Task: estimate the PBE+D3(BJ) result for HfSnCl8 in P2 (-4.5% uniaxial strain along [100]).
Answer: mean atomic volume 26.8 Å^3/atom